Computed values

Crystal; Space group; Method; Computed electronic band gap [eV]
CuBr2; C2/m; HSE06+D3; 2.04